Calculated properties

According to r²SCAN, MgCu4Ag (space group F-43m) has a calculated energy band gap of 0.00 eV.
At the r²SCAN level, MgNiRh2 (space group P4/mmm) (remark: metallic, and in good metals electrons carry most of the heat) shows a Pugh's ratio B/G of 2.41, a longitudinal sound velocity of 5.50 km s⁻¹, a transverse acoustic velocity of 2.84 km s⁻¹, an average acoustic velocity of 3.18 km s⁻¹, a Debye temperature θD of 400 K and a κ_min of 1.1 W/m·K.
At the r²SCAN level, Zr3O3N2 (space group Cmc21) shows a volume per atom of 14.4 Å^3/atom.
At the r²SCAN level, Sc3NiZn (space group Cmcm) shows a volume per atom of 18.6 Å^3/atom.